Calculated properties

- GeSe2 glass, reaction Ge-Se + H2 → Ge-H + H-Se of one molecule with one Ge-Se bond, TS structure for a 2.37 Å scissile bond chosen as representative, where the attacked germanium has 4 Se ligands and the leaving selenium binds 2 Ge at 98° to the bond: r²SCAN+rVV10 (remark: a learned potential made the glass; other bonds change too) imaginary vibrational frequency with the remaining glass atoms frozen 223 1/cm, leaving-group distance d(Ge–Se_lg) at the attacked Ge 4.38 angstrom, Ge–H distance (attacked atom to the molecule's attacking atom) 2.07 angstrom, distance between the attacking H of the molecule and the transferred H 0.80 angstrom, leaving Se–transferred H separation 2.13 angstrom
- F2 on GaN(0001), top Ga atoms three-quarters OH-terminated and one-quarter H2O-terminated, coverage 0.95 per nm², reacted: split into 2 × F (on Ga), 1 F-F bond opened: ωB97M-V//r²SCAN+rVV10 (remark: not checked against measurements; the slab has an unscreened polarization field; the surface is metastable, as it has a lower form; other products may be lower) adsorption energy with surface reaction, referenced to the gas-phase molecule (exothermic negative) -2.96 eV
- corundum (Al2O3), Ga(Al)-La(Al), charge -1, spin 1/2, about C1 symmetry, nucleus: O with 3 Al at 1.82 to 1.94 Å, 1 Ga at 2.13 Å and 1 La at 2.80 Å, 2.13 Å from the atom with the most spin: r²SCAN on HSE06 geometries (remark: this charge is never the stable one) nuclear quadrupole coupling constant of ¹⁷O 2.18 MHz, local spin population from Voronoi analysis 0.120 electrons
- Al(iPr-amd)I2(ads) → AlI2(ads) + iPr-amd(ads) on Ni2Al3(10-11) with Al termination, iPr-amd: N,N'-diisopropylacetamidinate: harmonic transition-state theory on rev-vdW-DF2 (remark: this method missed its lab check on barriers; the barrier may be far too high, as the path may not begin at the reactant's lowest pose; only an estimate, as no saddle converged) log10 of the forward rate coefficient in s⁻¹ at 200 °C 3.6, log10 of the forward rate coefficient in s⁻¹ at 300 °C 5.5, log10 of the forward rate coefficient in s⁻¹ at 400 °C 6.8, common logarithm of the rate constant of the back reaction in s⁻¹ per site, at 300 °C and unit coverages 1.0, log10 of the reactive sticking coefficient at 300 °C 0.0
- amorphous In-Zn-O with In:Zn = 1:1, Zn atom (bonded to 4 O; 2.47 Å from the defect) at interstitial H (charge -1; as a hydroxyl; nearest metals Zn at 2.4 Å, Zn at 2.5 Å, Zn at 2.8 Å, Zn at 2.8 Å and Zn at 2.8 Å): r²SCAN (remark: such values missed their lab check; a learned potential made the glass; it may ionize in a larger cell; metals trap two of the electrons, and in HSE06 such forms are almost never as stable as charge +1) nuclear quadrupole coupling constant C_Q of ⁶⁷Zn 24.7 MHz, ηQ 0.87
- Ga2O3 in the amorphous phase, O atom (neighbours Ga at 1.86 Å (which has 4 O), Ga at 1.92 Å (5 O), Ga at 1.98 Å (6 O)), no defects, quench #8, broadening = 1 eV, energy calibrated to expt. ZnO peak: r²SCAN with half a core hole (remark: not checked against measurements; a learned potential made the glass) peak absorption cross section at the oxygen K edge (1st peak out of 2) 1.31 Mb, oxygen K-edge photoabsorption cross section at peak 2 of 2 1.12 Mb
- the reaction MoO(OH)Br2* → MoOBr2* + OH* on Mo/Si-terminated tetragonal MoSi2(110): r²SCAN+rVV10//rev-vdW-DF2 (remark: this method puts whole depositions too far uphill) reaction energy E_rxn, non-interacting separate adsorbates -0.02 eV
- amorphous In-Zn-O with In:Zn = 2:1, In atom (neighbours O at 2.03, 2.12, 2.18, 2.24 and 2.26 Å; nearest metal In at 3.08 Å; 3.99 Å from the defect) at an O vacancy (charge +2; the missing O was bonded to 3 In and 1 Zn; nearest metals Zn at 2.1 Å, In at 2.4 Å, In at 2.5 Å, In at 3.0 Å and Zn at 3.7 Å): r²SCAN ΔSCF (remark: not checked against measurements; a learned potential made the glass; includes a lasting rearrangement of the glass; without the cell's charged background, about 0.2 eV higher per unit of positive charge) In 3d chemical shift in binding energy, referenced to the average of all In sites in the defect-free film 0.10 eV
- adsorbate-free GaAs(110), reaction NH3 → NH2* + H* (dissociative adsorption), surface cell area 1.35 nm²: RPBE//r²SCAN+rVV10 (remark: r2SCAN+rVV10 missed its lab check on barriers) Ea from the adsorbed state 2.01 eV, ETS relative to separated reactants 1.30 eV, reverse reaction barrier 0.48 eV
- isolated Sb atom on TiN(111) capped with a complete layer of O on the lattice sites of the next N layer: rev-vdW-DF2 (remark: not checked against measurements; an idealized termination) adatom adsorption energy E_ads (gas-phase atom as zero, negative if bound) -1.036 eV
- Q³ α-cristobalite SiO2(101) surface (4.9 SiOH nm⁻²), band of the O-H stretch of OH bonded to La (2 modes per cell) at the reacting site before the step La-O-H* + Hf(NMe2)4 → La-O-Hf(NMe2)3* + HNMe2 (earlier: LaCp3 binds at O-H and loses Cp as CpH, then H2O replaces the grafted group's Cp with OH, releasing CpH (twice)), 1.6 nm² supercell: r²SCAN+rVV10 (remark: such values missed their lab check in r2SCAN+rVV10; other bonds also changed, which the equation doesn't show) harmonic vibrational frequency (intensity-weighted average) 3864 1/cm, anharmonicity-corrected wavenumber (Morse model) 3677 1/cm, ν̃_harm with H replaced by ²H 2814 1/cm
- bare monoclinic-phase HfO2 (-111) substrate, C atom (in C3H7O; bonded to H, O and 2 C) of the adsorbed product of the step Ti(OiPr)4 → Ti(OiPr)3* + OiPr*, at a coverage of 0.76/nm²: r²SCAN ΔSCF on r²SCAN+rVV10 geometries (remark: not checked against measurements; the product may have lower forms) core-level C 1s binding-energy shift (relative to C bonded to H, O and 2 C in gaseous Ti(OiPr)4) -0.55 eV, initial-state part of the C 1s shift (relative to C bonded to H, O and 2 C in gaseous Ti(OiPr)4) 0.43 eV, final-state (screening) part of the C 1s shift (relative to C bonded to H, O and 2 C in gaseous Ti(OiPr)4) -0.98 eV
- (2×1)-reconstructed Ge(100) with SH/H-capped dimers (one of each per dimer), every SH on the same side of the row, etch step (*Ge)2(*GeH)Ge(SH) + H2O(g) + H2O(g) → (*Ge)(*GeH)Ge(OH)(SH) + *GeH + H2O(g) (H2O breaking the Ge-Ge back bond, with a second H2O as the proton's relay), the site Ge atom begins bonded to S at 2.26 Å and to Ge at 2.45, 2.46, 2.50 Å, 1.28 nm² lateral cell: rev-vdW-DF2//r²SCAN+rVV10 (remark: r2SCAN+rVV10 missed its lab check on barriers) Ea from the adsorbed state 1.94 eV, transition state energy with respect to the separated reactants 1.05 eV, barrier for the reverse step, starting from the adsorbed products 0.82 eV
- otherwise hydrogen-terminated Si(110) surface, band of the Si-H stretch of SiH bonded to three Si (3 modes per cell) beside the reacting site before the step SiHCl3(g) → SiCl3* + H* (at two bonded surface atoms (bare Si and bare Si)), 1.3 nm² supercell: r²SCAN+rVV10 average bond length for the stretching mode 1.496 angstrom, longitudinal Cartesian force constant between the bonded atoms 15.7 eV/Å²
- SiH2I2* → SiHI2* + H* on the Si-terminated TaSi2(10-12) surface with 7.9 CH3O/nm² preadsorbed, 1.53 nm² surface supercell: harmonic transition-state theory on RPBE//rev-vdW-DF2 (remark: the surface itself rearranges; the layer rearranges into a lower form than its reference; an adsorbed state may be short-lived; it may split as it lands; the layer has a lower arrangement that the search missed; counts from the reactant's rearranged layer; the top may be too high, as its layer is in a higher form than the reactant's; the search may have missed a lower arrangement of the layer; may include a further rebuilding of the surface; the reactant is unbound in this method, so this means little) log10 of the forward rate coefficient in s⁻¹ at 200 °C -15.9, log10 of the forward rate coefficient in s⁻¹ at 300 °C -11.0, log10 of the forward rate coefficient in s⁻¹ at 400 °C -7.5
- single interstitial Zn atom in a-SiBCN:H with 8% H, average of the lowest-energy sites of the cells: r²SCAN (remark: not checked against measurements; the glass is a bond-switching model; the guest binds to a flaw of the glass in some cells; charge or spin leaves the guest in some cells; a charge between them is left out, as it didn't stay on the guest) (+2/0) thermodynamic transition level above the valence band edge 0.17 eV
- zinc blende Ge0.5Si0.5 [F-43m], Ir(Si) center, ordered model, q = +1, n_def = 1×10²⁰ cm⁻³, without phonon-carrier scattering: PBEsol (partly with r²SCAN force constants) + T-matrix and Boltzmann transport (remark: the same calculation in r2SCAN missed its lab check on dopants that give free carriers; from a small supercell, whose images affect the defect strongly; the real, disordered material conducts heat much less well) average inverse relaxation time for phonon-defect scattering at 0.5 THz (force-constant change ΔK only) 0.016 ns⁻¹, average inverse relaxation time for phonon-defect scattering at 1 THz (force-constant change ΔK only) 0.25 ns⁻¹, average inverse relaxation time for phonon-defect scattering at 1.5 THz (force-constant change ΔK only) 1.3 ns⁻¹, average inverse relaxation time for phonon-defect scattering at 2 THz (force-constant change ΔK only) 5.9 ns⁻¹, average inverse relaxation time for phonon-defect scattering at 3 THz (force-constant change ΔK only) 49 ns⁻¹, average inverse relaxation time for phonon-defect scattering at 4 THz (force-constant change ΔK only) 57 ns⁻¹
- BiSbTe3 [P2/m], Hf(Sb) center, ordered alloy: HSE06 (remark: a further charge may be stable; this method missed its lab check) highest stable defect charge state 1 e, lowest stable net charge 0.00 e
- Si on Ga's site with added H near the interface of pseudomorphic Al0.25Ga0.75N on GaN(0001), 3.6 Å into the GaN from its (0001) gallium-face interface with Al0.25Ga0.75N (interface 1): HISS (remark: one site in one model; the passivant doesn't stay bonded at the defect; the same calculation in HSE06 missed its lab check) +2/0 trap level above the GaN valence band edge 2.84 eV
- monoclinic ZrO2, Si(Zr)-Sr(Zr), charge -1, spin 1/2, about C1 symmetry, nucleus: Zr with 7 O at 2.03 to 2.24 Å, 2.21 Å from the atom with the most spin: r²SCAN on HSE06 geometries (remark: this charge is never the stable one; the isotropic part lacks core polarization; in a test radical the isotropic part was over 25% off the all-electron value) b(⁹¹Zr) (axial hf coupling, A∥ = a + 2b) 0.48 MHz
- gaseous RuHF, name: fluorohydridoruthenium: binary-encounter-Bethe (BEB) theory on G0W0 levels//ωB97X-D3(BJ) (remark: not checked against measurements; a ground state's spin is unsure) Maxwellian electron-impact ionization rate coefficient at Te = 2 eV 1.8e-16 m³/s, Maxwellian electron-impact ionization rate coefficient at Te = 3 eV 1.5e-15 m³/s, Maxwellian electron-impact ionization rate coefficient at Te = 5 eV 9.9e-15 m³/s, Maxwellian electron-impact ionization rate coefficient at Te = 10 eV 5e-14 m³/s
- InP (F-43m) with F on 3.12% of the P sites (6.1×10²⁰ cm⁻³), periodic array of neutral dopants, at the undoped r2SCAN+rVV10 lattice, site symmetry mm2, no spin-orbit coupling: r²SCAN (remark: not checked against measurements; another form is close in energy, and other methods may prefer it; other states lie between the host-like edges) computed change in the gap between the host-like VBM and CBM on doping 0.231 eV
- zinc blende GaP, Si(Ga)-Si(Ga), charge +1, spin 1/2, about C2v symmetry, nucleus: P with 2 Si at 2.30 to 2.31 Å and 2 Ga at 2.42 Å, 2.3 Å from the atom with the most spin: r²SCAN on HSE06 geometries (remark: the isotropic part lacks core polarization) isotropic hfcc a(³¹P) 699 MHz, axial hyperfine parameter b of phosphorus-31 (with A∥ = a + 2b) -22.5 MHz
- bare W(211) surface, recoil ejection of W from the surface, single trajectory, 10.59 eV recoil of the topmost W atom along the outward surface normal, 8 W–W bonds to the substrate, cell area 0.98 nm², T = 0 K: r²SCAN molecular dynamics restoring force on W at 195.63 fs 0.68 eV/Å, restoring force on W at 249.63 fs 0.30 eV/Å
- aqueous reaction with reactants Si(NH2)3(SiH3) and H2O2 and products Si(NH2)3(OSiH3) and H2O, undissociated species, c = 1 mol/L, pure H2O as implicit solvent only: PBE0-D3(BJ)/SMD//B3LYP-D4 (remark: checked against only a few measurements) Gibbs free energy change for the reaction at 25 °C -519.9 kJ/mol
- interstitial Ag in a-SiN:H with 20 at.% H, charge state +1, averaged over cells: r²SCAN (remark: the glass is a bond-switching model) Bader charge of Ag at the migration saddle point 0.57 e, M_tot (migration transition state) 0.0 Bohr magnetons, NN distance of Ag (migration transition state, TS) 1.83 angstrom, E_strain of the glass (transition state of migration) 0.83 eV
- amorphous multicomponent oxide with In, Ga and Zn cations in a mole ratio of 4:1:1, O atom (bonded to 4 In; 2.88 Å from the defect) at an O vacancy holding one H (charge -1; as H on metal; the missing O was bonded to 3 In; nearest metals In at 2.0 Å, In at 2.1 Å, In at 2.3 Å, In at 3.1 Å and In at 3.3 Å): r²SCAN (remark: such values missed their lab check; a learned potential made the glass; metals trap two of the electrons, and in HSE06 such forms are almost never as stable as charge +1; includes a lasting rearrangement of the glass) ¹⁷O quadrupolar coupling constant C_Q 1.75 MHz, ηQ 0.71
- aqueous cleavage of the Si-O bond of Si(OH)2-O in the ring Si(OH)2O(Si(OH)2O) (a cluster model of strained SiO2) by water (helped by H3PO4), with 3 extra explicit water molecules and 1 M etchant, via an associative route: r²SCAN-D4/SMD//B3LYP-D4 (remark: this method missed its lab check) G_rel of the 2nd TS (H transfer, 25 °C, reference: reactants at infinite separation) 3.2 kJ/mol, free energy of intermediate 2 (an adduct) with respect to the isolated reactants at 25 °C 6.8 kJ/mol
- reaction Ru(cymene)(tmm)* + O* → Ru(cyclo[C(CH(CH3)2)CHCHC(CH2)CHCH])(tmm)* + OH* on Ru(0001) precovered with 5.0 O per nm², 1.59 nm² cell, cymene: p-cymene, tmm: trimethylenemethane: rev-vdW-DF2 (remark: this method missed its lab check on clean surfaces' barriers) activation energy relative to the separately adsorbed reactants 1.23 eV
- tetragonal TiSrO3, Os(Ti) center, q = +1, S = 3/2, approximately C1 symmetry: r²SCAN on HSE06 geometries (remark: some of the distortion may be the host's own) net unpaired spin on all oxygen atoms combined 1.04 electrons, net unpaired spin on all osmium atoms combined 1.80 electrons, net unpaired spin on all strontium atoms combined 0.02 electrons, net unpaired spin on all titanium atoms combined 0.14 electrons
- gas-phase Al(N(CH3)2)3 + PH3 → Al(N(CH3)2)2(PH2) + HN(CH3)2: PBE0-D3(BJ)//ωB97X-D3(BJ) ΔH of reaction at 298 K 26.4 kJ/mol
- wet-etch step in which aqueous F⁻ breaks the Si-Ge bond of the SiGe cluster model SiH2(OH)-GeH3, with 3 extra explicit water molecules and 1 M etchant, via an associative route: DLPNO-CCSD(T)/CBS//B3LYP-D4 plus ωB97M-V/SMD solvation (remark: this method missed its lab check; the change with temperature is unreliable; rough, as its top isn't a saddle; ωB97M-V's barriers for Ge and SiGe are far above those from measured etch rates) log₁₀(k_TST/s⁻¹) per bond (80 °C, [etchant] = 1 M) 6.1